c-boron nitride, carbon atom occupying a boron lattice site paired with a carbon atom occupying a boron lattice site (CB–CB), charge +1, spin 1/2, about Cs symmetry, nucleus: N with 1 C at 1.42 Å and 2 B at 1.53 Å, 2.09 Å from the atom with the most spin by HSE06 hybrid DFT => principal component of A(¹⁴N) with the smallest absolute value 60.9 MHz, nitrogen-14 hyperfine interaction tensor eigenvalue with the middle absolute value 61.1 MHz, largest-magnitude principal value of the ¹⁴N hyperfine tensor 88.2 MHz, core spin-polarisation contribution to the ¹⁴N Fermi contact term -8.00 MHz
wurtzite AlN (P63mc), Pd on Al's site, charge +2, spin 1/2, about Cs symmetry, nucleus: N with 3 Al at 1.96 Å and 1 Pd at 2.00 Å, 2.0 Å from the atom with the most spin by HSE06 hybrid DFT => principal component of A(¹⁴N) with the smallest absolute value 0.77 MHz, nitrogen-14 hyperfine interaction tensor eigenvalue with the middle absolute value -3.03 MHz, largest-magnitude principal value of the ¹⁴N hyperfine tensor 5.56 MHz, core spin-polarisation contribution to the ¹⁴N Fermi contact term -0.20 MHz
disilicon dinitride oxide (Cmc21, No. 36), aluminum atom occupying a silicon lattice site paired with antisite nitrogen on the oxygen sublattice (AlSi–NO), charge 0, spin 1, about C1 symmetry, nucleus: N with 3 Si at 1.69 to 1.74 Å, 2.74 Å from the atom with the most spin by HSE06 hybrid DFT => principal component of A(¹⁴N) with the smallest absolute value -0.55 MHz, nitrogen-14 hyperfine interaction tensor eigenvalue with the middle absolute value -0.57 MHz, largest-magnitude principal value of the ¹⁴N hyperfine tensor 3.80 MHz, core spin-polarisation contribution to the ¹⁴N Fermi contact term -1.33 MHz
wurtzite gallium mononitride (P63mc, No. 186), iron atom occupying a gallium lattice site paired with a nitrogen self-interstitial (Fe_{Ga}–N_{i}), charge -1, spin 3/2, about Cs symmetry, nucleus: N with 1 N at 1.39 Å, 2 Ga at 1.86 to 2.03 Å and 1 Fe at 1.91 Å, part of the defect, 1.91 Å from the atom with the most spin, mean of 2 alike by HSE06 hybrid DFT => principal component of A(¹⁴N) with the smallest absolute value 3.06 MHz, nitrogen-14 hyperfine interaction tensor eigenvalue with the middle absolute value 3.40 MHz, largest-magnitude principal value of the ¹⁴N hyperfine tensor -5.77 MHz, core spin-polarisation contribution to the ¹⁴N Fermi contact term 2.84 MHz